According to HSE, BaPt2Cu4 (space group I4/mmm, tetragonal) has a bulk modulus of 108 GPa.